CaZrSiGeO7 (space group P1), -2.4% biaxial strain in the (001) plane, other dimensions held; SG4; theoretical min. direct gap 4.794 eV